Calculated properties

PET-OMat-S (machine-learned potential) predicts that ZnO (zinc oxide) (F4̄3m, #216) has a maximum phonon frequency at Γ (simulation cell) of 516.4 1/cm. r2SCAN+D3(BJ) gives AlSH (P1, #1) a maximum phonon frequency at Γ (simulation cell) of 4368 1/cm. DFT (r2SCAN) gives Rb₃LuBr₅Cl (P1, #1) a maximum phonon frequency at Γ (simulation cell) of 244.3 1/cm and an E_mix (ref. Rb₃LuCl₆ and Rb₃LuBr₆, both R3̄) of -2.893 meV atom⁻¹. hybrid DFT (HSE06) gives CsTlCu₂Br₄ (I222, #23) (remark: doubtful: it relaxed to a cell whose proportions differ from the given one's by over 8%) a maximum phonon frequency at Γ (simulation cell) of 309.8 1/cm.